Computed values

r²SCAN+rVV10 run on AgInGeSe₄ (I4̄) finished: mean Bader atomic volume of silver = 23.3 Å^3, mean Bader atomic volume of indium = 21.1 Å^3, mean Bader atomic volume of germanium = 15.9 Å^3, mean Bader atomic volume of selenium = 32.7 Å^3
r²SCAN+U run on CuMnFeO₄ (P4₁22) finished: mean Bader atomic volume of copper = 12.4 Å^3, mean Bader atomic volume of manganese = 6.9 Å^3, mean Bader atomic volume of iron = 7.7 Å^3, mean Bader atomic volume of oxygen = 11.6 Å^3